Hg4ZnSeTe4 (R3m), (11-20) surface, 9.0 Å film | r2SCAN meta-GGA (remark: doubtful: it includes the strain energy of another functional's geometry) | surface energy per unit area: 0.14 J/m²
Fe2PtPd(110) (Pmmm), 4.3 Å thick layer | GGA-PBE (remark: doubtful: it includes the strain energy of another functional's geometry) | surface energy per unit area: 1.64 J/m²
Ga2AsSb (Pmc21), (010) surface, 14.6 Å film | vdW-DF-cx (remark: doubtful: it includes the strain energy of another functional's geometry) | surface energy per unit area: 0.57 J/m²
fcc aluminum(311), 3.6 Å thick layer | WC (remark: doubtful: it includes the strain energy of another functional's geometry) | surface energy per unit area: 1.19 J/m²; vs measured: Al (Fm-3m): mean surface energy 0.98 J/m² (crystal-vapor)